Computed values

| Crystal | Symmetry | System | Functional | Mean interatomic distance between niobium and its 12 nearest neighbouring atoms [angstrom] | Mean interatomic distance between zirconium and its 12 nearest neighbouring atoms [angstrom] |
|---|---|---|---|---|---|
| monoclinic Ta2ZrNbSi3Ge | Pm, monoclinic | 2:2 superlattice | GGA-PBEsol | 2.897 | 2.943 |